First-principles data

| Crystal | System | Method | Remark | Log10 of the net rate per site in s⁻¹, ignoring competing reactions (150 °C) | Log10 of the net rate per site in s⁻¹, ignoring competing reactions (250 °C) | Log10 of the net rate per site in s⁻¹, ignoring competing reactions (350 °C) |
|---|---|---|---|---|---|---|
| amorphous SiO2 with 4.1 OH per 100 Å² of surface | reaction O-H* + Ru(EtCp)2 → O-Ru(EtCp)* + EtCpH (Ru(EtCp)2 = bis(ethylcyclopentadienyl)ruthenium) at a full inhibitor layer of bis(dimethylamino)dimethylsilane (bound by SiMe2(NMe2)2 + H* → SiC4H12N* + C2H7N; 2.1 per nm²), less one molecule per cell,, 1.45 nm² periodic slab, gas held at 10 Pa | transition-state theory on rev-vdW-DF2//r2SCAN+rVV10 | not checked against measurements; one patch of a glass that a learned potential made; the reference layer relaxed to a lower form; the slab has a lower form; with estimated vibrations | -23.9 | -19.1 | -15.8 |